formula  symmetry  theory  electronic density of states near the Fermi level (within about 0.4 eV) [states/eV per atom]
Ta4AlS8  F-43m  HSE12s  0.388